PBEsol on HSE06 geometries gives a Cr substitutional on In (CrIn) in bixbyite In2O3 (charge 0, spin 3/2, on the In site with 6 O at a mean 2.18 Å, about S6 symmetry, nucleus: Cr with 6 O at 2.05 Å, part of the defect and with the most spin) (remark: not checked against measurements) a C_Q(⁵³Cr) of -8.60 MHz.
DD-PBE0 on HSE06 geometries gives a Cr substitutional on Si (CrSi) in alpha-quartz SiO2 (space group P3221) (charge -1, spin 3/2, about C2 symmetry, nucleus: Cr with 4 O at 1.83 to 1.85 Å, part of the defect and with the most spin) (remark: not checked against measurements) a C_Q(⁵³Cr) of 32.7 MHz.
PBEsol on HSE06 geometries predicts that Cr on Si's site in 4H-SiC (space group P63mc) (4H polytype, charge 0, spin 1, on the quasi-cubic site of Si, about C3v symmetry, nucleus: Cr with 4 C at 1.94 to 1.97 Å, part of the defect and with the most spin) (remark: not checked against measurements) has a C_Q(⁵³Cr) of -3.54 MHz.
HSE gives a Cr substitutional on Ga (CrGa) in InGaZnO4 (space group P2/m) (Ga and Zn ordered in rows, charge +2, spin 1/2, about Cs symmetry, nucleus: Cr with 5 O at 1.63 to 2.15 Å, part of the defect and with the most spin) (remark: not checked against measurements) a C_Q(⁵³Cr) of -30.7 MHz and an asymmetry parameter η of 0.35.
HSE predicts that Cr on Ga's site in β-Ga2O3 (space group C2/m) (charge +2, spin 1/2, on the Ga site with 4 O at a mean 1.84 Å, about Cs symmetry, nucleus: Cr with 4 O at 1.67 to 1.71 Å, part of the defect and with the most spin) (remark: not checked against measurements) has a C_Q(⁵³Cr) of 14.8 MHz and an asymmetry parameter η of 0.65.
r2SCAN on HSE06 geometries gives a Cr interstitial defect (Cr_{i}) in c-Si (charge +1, spin 5/2, about Td symmetry, nucleus: Cr with 10 Si at 2.47 to 2.76 Å, part of the defect and with the most spin) (remark: not checked against measurements) a C_Q(⁵³Cr) of 0.00 MHz.
HSE predicts that a Cr substitutional on Ga (CrGa) in wurtzite GaN (space group P63mc) (charge +1, spin 1, about C3v symmetry, nucleus: Cr with 4 N at 1.87 to 1.88 Å, part of the defect and with the most spin) (remark: not checked against measurements) has a C_Q(⁵³Cr) of -0.81 MHz and an asymmetry parameter η of 0.00.
HSE predicts that a Cr substitutional on Al (CrAl) in alpha-Al2O3 (charge 0, spin 3/2, about C3 symmetry, nucleus: Cr with 6 O at 1.94 to 1.99 Å, part of the defect and with the most spin) (remark: not checked against measurements) has a C_Q(⁵³Cr) of -0.88 MHz and an asymmetry parameter η of 0.00.